Simulation summary

Formula  Symmetry  Method  Magnetic moment [μB/atom]
Mn8 O29 Sr16  P1, #1  r2SCAN+U  0.00